First-principles data

ωB97M-V/SMD//B3LYP-D4 with no outer waters predicts that the aqueous conversion of [TiF(OH)3(H2O)2]⁻ (distorted octahedral, doublet) to [TiF(OH)3]⁻ (tetrahedral, doublet) (balanced by liquid water) (remark: not checked against measurements) has a standard Gibbs energy difference (products − reactants) at 25 °C of 6.5 kJ/mol.
r2SCAN-D4/SMD//B3LYP-D4 with no outer waters gives the aqueous conversion of [Ti(SO4)(H2O)5]⁺ (octahedral, doublet, ligand bound by 1 sulfuryl O) to [Ti(SO4)(H2O)4]⁺ (octahedral, doublet, ligand bound by 2 sulfuryl O) (balanced by liquid water; ligand, in any protonation state: sulfate) (remark: not checked against measurements) a standard Gibbs energy difference (products − reactants) at 25 °C of 14.6 kJ/mol.
ωB97M-V/SMD//B3LYP-D4 with no outer waters gives the aqueous conversion of [Fe(H3SiO4)(OH)(H2O)4] (octahedral, quintet, ligand bound by 1 O, protonated at O ×3) to [Fe(H3SiO4)(OH)(H2O)3] (square pyramidal, quintet, ligand bound by 1 O, protonated at O ×3) (balanced by liquid water; ligand, in any protonation state: silicate) (remark: not checked against measurements) a standard Gibbs energy difference (products − reactants) at 25 °C of -7.9 kJ/mol.
r2SCAN-D4/SMD//B3LYP-D4 with no outer waters gives the aqueous conversion of [Sn(H3SiO4)2(H2O)2] (seesaw, singlet, ligand bound by 2 O, protonated at O ×6) to [Sn(H3SiO4)2(H2O)] (trigonal pyramidal, singlet, ligand bound by 2 O, protonated at O ×6) (balanced by liquid water; ligand, in any protonation state: silicate) (remark: not checked against measurements) a standard Gibbs energy difference (products − reactants) at 25 °C of -0.9 kJ/mol.